Within HSE06 with spin–orbit coupling, Sc₂S₃ [Fddd, no. 70] is found to have an intrinsic electron or hole concentration at 900 K of 6e+14 cm⁻³. SiS [Cmc2₁, no. 36] was studied in r2SCAN with spin–orbit coupling (remark: The undoped crystal's own electrons and holes change the coefficient by 10 μV/K or more up to 10¹⁹ per cm³ at 600 K and up to 10¹⁹ at 900 K, and the second set's often at heavier doping and lower temperature too. Those values, of which some even have their sign reversed, hang on the gap, and on giving electrons and holes the same relaxation time. r2SCAN usually makes a gap too narrow. HSE06 gives these bands a gap of 0.83 eV), where its intrinsic electron or hole concentration at 300 K equals 1.7e+16 cm⁻³, its intrinsic electron or hole concentration at 600 K equals 1.5e+18 cm⁻³ and its intrinsic electron or hole concentration at 900 K equals 8.6e+18 cm⁻³. Within r2SCAN with spin–orbit coupling, CsSb₂S₄ [P1̄, no. 2] is found to have an intrinsic electron or hole concentration at 900 K of 1.8e+16 cm⁻³. In₄Te₃ [Pnnm, no. 58] was studied in HSE06 with spin–orbit coupling, where its intrinsic electron or hole concentration at 300 K equals 7.2e+14 cm⁻³, its intrinsic electron or hole concentration at 600 K equals 1.5e+17 cm⁻³ and its intrinsic electron or hole concentration at 900 K equals 1.7e+18 cm⁻³. Within HSE06 with spin–orbit coupling, CaIn₂ [P6₃/mmc, no. 194] is found to have an intrinsic electron or hole concentration at 300 K of 4.2e+20 cm⁻³, an intrinsic electron or hole concentration at 600 K of 4.4e+20 cm⁻³ and an intrinsic electron or hole concentration at 900 K of 4.8e+20 cm⁻³. ordered Cd₀.₇₅Zn₀.₂₅Te [I4̄2m, no. 121] was studied in r2SCAN with spin–orbit coupling, where its intrinsic electron or hole concentration at 600 K equals 3.3e+14 cm⁻³ and its intrinsic electron or hole concentration at 900 K equals 2.2e+16 cm⁻³. Cu₂ZnGeTe₄ [I4̄2m, no. 121] was studied in r2SCAN with spin–orbit coupling (remark: The undoped crystal's own electrons and holes change the coefficient by 10 μV/K or more up to 10²⁰ per cm³ at 300 K, up to 10²⁰ at 600 K and up to 10²⁰ at 900 K, and the second set's often at heavier doping and lower temperature too. Those values, of which some even have their sign reversed, hang on the overlap, and on giving electrons and holes the same relaxation time. r2SCAN can close a real gap. HSE06 gives these bands a gap of 0.22 eV), where its intrinsic electron or hole concentration at 300 K equals 6.1e+19 cm⁻³, its intrinsic electron or hole concentration at 600 K equals 8.1e+19 cm⁻³ and its intrinsic electron or hole concentration at 900 K equals 1.2e+20 cm⁻³. SrYAgTe₂S [Cmcm, no. 63] was studied in r2SCAN with spin–orbit coupling (remark: The undoped crystal's own electrons and holes change the coefficient by 10 μV/K or more up to 10¹⁸ per cm³ at 900 K, and the second set's often at heavier doping and lower temperature too. Those values hang on the gap, and on giving electrons and holes the same relaxation time. r2SCAN usually makes a gap too narrow. HSE06 gives these bands a gap of 1.39 eV), where its intrinsic electron or hole concentration at 600 K equals 1.2e+15 cm⁻³ and its intrinsic electron or hole concentration at 900 K equals 8.1e+16 cm⁻³. Within r2SCAN with spin–orbit coupling, CaZnSn [P6₃mc, no. 186] (remark: The undoped crystal's own electrons and holes change the coefficient by 10 μV/K or more up to 10²⁰ per cm³ at 300 K, up to 10²⁰ at 600 K and up to 10²⁰ at 900 K, and the second set's often at heavier doping and lower temperature too. Those values, of which some even have their sign reversed, hang on the overlap, and on giving electrons and holes the same relaxation time. r2SCAN can close a real gap) is found to have an intrinsic electron or hole concentration at 300 K of 2.6e+20 cm⁻³, an intrinsic electron or hole concentration at 600 K of 2.8e+20 cm⁻³ and an intrinsic electron or hole concentration at 900 K of 3.2e+20 cm⁻³. Within r2SCAN with spin–orbit coupling, Ca₂Sb₂O₇ [Fd3̄m, no. 227] (remark: The undoped crystal's own electrons and holes change the coefficient by 10 μV/K or more up to 10¹⁹ per cm³ at 600 K and up to 10²⁰ at 900 K, and the second set's often at heavier doping and lower temperature too. Those values, of which some even have their sign reversed, hang on the gap, and on giving electrons and holes the same relaxation time. r2SCAN usually makes a gap too narrow. HSE06 gives these bands a gap of 1.44 eV) is found to have an intrinsic electron or hole concentration at 600 K of 5.3e+17 cm⁻³ and an intrinsic electron or hole concentration at 900 K of 6e+18 cm⁻³. CrB-type VB [Cmcm] was studied in HSE06 with spin–orbit coupling, where its intrinsic electron or hole concentration at 300 K equals 3e+21 cm⁻³, its intrinsic electron or hole concentration at 600 K equals 3.1e+21 cm⁻³ and its intrinsic electron or hole concentration at 900 K equals 3.2e+21 cm⁻³. AgAlGeSe4 [I-4] was studied in r2SCAN with spin–orbit coupling, where its intrinsic electron or hole concentration at 900 K equals 3.5e+15 cm⁻³. Cu3VTe2S2 [Cmm2] was studied in r2SCAN with spin–orbit coupling (remark: The undoped crystal's own electrons and holes change the coefficient by 10 μV/K or more up to 10¹⁸ per cm³ at 600 K and up to 10¹⁹ at 900 K, and the second set's often at heavier doping and lower temperature too. Those values hang on the gap, and on giving electrons and holes the same relaxation time. r2SCAN usually makes a gap too narrow), where its intrinsic electron or hole concentration at 600 K equals 2.8e+17 cm⁻³ and its intrinsic electron or hole concentration at 900 K equals 5.2e+18 cm⁻³. Within HSE06 with spin–orbit coupling, RhAsS [Pca2₁, no. 29] is found to have an intrinsic electron or hole concentration at 900 K of 3.3e+15 cm⁻³. MgHg₂Te₃ [Cc, no. 9] was studied in r2SCAN with spin–orbit coupling (remark: The undoped crystal's own electrons and holes change the coefficient by 10 μV/K or more up to 10¹⁸ per cm³ at 600 K and up to 10¹⁹ at 900 K, and the second set's often at heavier doping and lower temperature too. Those values, of which some even have their sign reversed, hang on the gap, and on giving electrons and holes the same relaxation time. r2SCAN usually makes a gap too narrow. HSE06 gives these bands a gap of 0.77 eV), where its intrinsic electron or hole concentration at 300 K equals 3.7e+14 cm⁻³, its intrinsic electron or hole concentration at 600 K equals 1e+17 cm⁻³ and its intrinsic electron or hole concentration at 900 K equals 9.1e+17 cm⁻³. Within r2SCAN with spin–orbit coupling, HfTi₂Ni₂Pd₂As₄ [Pm, no. 6] (remark: The undoped crystal's own electrons and holes change the coefficient by 10 μV/K or more up to 10²⁰ per cm³ at 300 K, up to 10²¹ at 600 K and up to 10²¹ at 900 K, and the second set's often at heavier doping and lower temperature too. Those values, of which some even have their sign reversed, hang on the overlap, and on giving electrons and holes the same relaxation time. r2SCAN can close a real gap. HSE06 gives these bands no gap) is found to have an intrinsic electron or hole concentration at 300 K of 1.6e+20 cm⁻³, an intrinsic electron or hole concentration at 600 K of 3.8e+20 cm⁻³ and an intrinsic electron or hole concentration at 900 K of 6.9e+20 cm⁻³. half-Heusler HfIrBi [F-43m] was studied in HSE06 with spin–orbit coupling, where its intrinsic electron or hole concentration at 300 K equals 1.1e+18 cm⁻³, its intrinsic electron or hole concentration at 600 K equals 4.9e+18 cm⁻³ and its intrinsic electron or hole concentration at 900 K equals 1.2e+19 cm⁻³. Within r2SCAN with spin–orbit coupling, SrSi₂ [P4₃32, no. 212] (remark: The undoped crystal's own electrons and holes change the coefficient by 10 μV/K or more up to 10²⁰ per cm³ at 300 K, up to 10²⁰ at 600 K and up to 10²⁰ at 900 K, and the second set's often at heavier doping and lower temperature too. Those values hang on the overlap, and on giving electrons and holes the same relaxation time. r2SCAN can close a real gap. HSE06 gives these bands a gap of 0.05 eV) is found to have an intrinsic electron or hole concentration at 300 K of 7e+19 cm⁻³, an intrinsic electron or hole concentration at 600 K of 1.7e+20 cm⁻³ and an intrinsic electron or hole concentration at 900 K of 2.9e+20 cm⁻³. Tl₂HgSiSe₄ [I4̄2m, no. 121] was studied in HSE06 with spin–orbit coupling, where its intrinsic electron or hole concentration at 600 K equals 1.2e+15 cm⁻³ and its intrinsic electron or hole concentration at 900 K equals 7.8e+16 cm⁻³. MoCoB [Pnma, no. 62] was studied in HSE06 with spin–orbit coupling, where its intrinsic electron or hole concentration at 300 K equals 1.3e+21 cm⁻³, its intrinsic electron or hole concentration at 600 K equals 1.5e+21 cm⁻³ and its intrinsic electron or hole concentration at 900 K equals 1.8e+21 cm⁻³. Within HSE06 with spin–orbit coupling, Ba₂Ca₂P₂O [I4/mmm, no. 139] is found to have an intrinsic electron or hole concentration at 600 K of 5.8e+14 cm⁻³ and an intrinsic electron or hole concentration at 900 K of 4.6e+16 cm⁻³. InTeS [P2₁/c, no. 14] was studied in r2SCAN with spin–orbit coupling (remark: The undoped crystal's own electrons and holes change the coefficient by 10 μV/K or more up to 10¹⁹ per cm³ at 300 K, up to 10²⁰ at 600 K and up to 10²⁰ at 900 K, and the second set's often at heavier doping and lower temperature too. Those values hang on the gap, and on giving electrons and holes the same relaxation time. r2SCAN usually makes a gap too narrow. HSE06 gives these bands a gap of 0.46 eV), where its intrinsic electron or hole concentration at 300 K equals 2.5e+18 cm⁻³, its intrinsic electron or hole concentration at 600 K equals 2.2e+19 cm⁻³ and its intrinsic electron or hole concentration at 900 K equals 5.7e+19 cm⁻³. Within HSE06 with spin–orbit coupling, pyrite-type PbO₂ (remark: Its coefficient falls faster with doping than any band allows, so the sums have failed) is found to have an intrinsic electron or hole concentration at 300 K of 1.7e+19 cm⁻³, an intrinsic electron or hole concentration at 600 K of 3.7e+19 cm⁻³ and an intrinsic electron or hole concentration at 900 K of 6.6e+19 cm⁻³. KAu(SO₄)₂ [C2/c, no. 15] was studied in r2SCAN with spin–orbit coupling (remark: The holes are so heavy that they may hop rather than move in bands, which the calculation assumes), where its intrinsic electron or hole concentration at 900 K equals 6.5e+15 cm⁻³. MgCdSn₂As₄ [I4̄, no. 82] was studied in HSE06 with spin–orbit coupling, where its intrinsic electron or hole concentration at 600 K equals 3.1e+15 cm⁻³ and its intrinsic electron or hole concentration at 900 K equals 9.1e+16 cm⁻³. Within r2SCAN with spin–orbit coupling, WMo₃Te₆Se₂ [P6̄m2, no. 187] (remark: The undoped crystal's own electrons and holes change the coefficient by 10 μV/K or more up to 10¹⁹ per cm³ at 600 K and up to 10²⁰ at 900 K, and the second set's often at heavier doping and lower temperature too. Those values, of which some even have their sign reversed, hang on the gap, and on giving electrons and holes the same relaxation time. r2SCAN usually makes a gap too narrow) is found to have an intrinsic electron or hole concentration at 300 K of 9.4e+15 cm⁻³, an intrinsic electron or hole concentration at 600 K of 1.5e+18 cm⁻³ and an intrinsic electron or hole concentration at 900 K of 1.1e+19 cm⁻³. Within HSE06 with spin–orbit coupling, ilmenite-type AgBiO₃ is found to have an intrinsic electron or hole concentration at 300 K of 1.6e+19 cm⁻³, an intrinsic electron or hole concentration at 600 K of 4.6e+19 cm⁻³ and an intrinsic electron or hole concentration at 900 K of 9e+19 cm⁻³. Zr₂NiP₂ [P6₃/mmc, no. 194] was studied in r2SCAN with spin–orbit coupling (remark: The undoped crystal's own electrons and holes change the coefficient by 10 μV/K or more up to 10²¹ per cm³ at 300 K, up to 10²¹ at 600 K and up to 10²¹ at 900 K, and the second set's often at heavier doping and lower temperature too. Those values, of which some even have their sign reversed, hang on the overlap, and on giving electrons and holes the same relaxation time. r2SCAN can close a real gap. HSE06 gives these bands no gap), where its intrinsic electron or hole concentration at 300 K equals 7.7e+20 cm⁻³, its intrinsic electron or hole concentration at 600 K equals 8.6e+20 cm⁻³ and its intrinsic electron or hole concentration at 900 K equals 9.8e+20 cm⁻³. Within r2SCAN with spin–orbit coupling, Mg3Si9B36C [R3m] (remark: The undoped crystal's own electrons and holes change the coefficient by 10 μV/K or more up to 10¹⁸ per cm³ at 900 K, and the second set's often at heavier doping and lower temperature too. Those values hang on the gap, and on giving electrons and holes the same relaxation time. r2SCAN usually makes a gap too narrow. HSE06 gives these bands a gap of 1.64 eV) is found to have an intrinsic electron or hole concentration at 600 K of 1.1e+15 cm⁻³ and an intrinsic electron or hole concentration at 900 K of 1.1e+17 cm⁻³. Ag₂Mg₂TeO₆ [C2/m, no. 12] was studied in r2SCAN with spin–orbit coupling, where its intrinsic electron or hole concentration at 900 K equals 5.2e+15 cm⁻³. AgMgGaSe₃ [Cm, no. 8] was studied in HSE06 with spin–orbit coupling, where its intrinsic electron or hole concentration at 900 K equals 1.3e+16 cm⁻³. Ba5As2O2 [Ima2] was studied in r2SCAN with spin–orbit coupling, where its intrinsic electron or hole concentration at 900 K equals 2.6e+16 cm⁻³.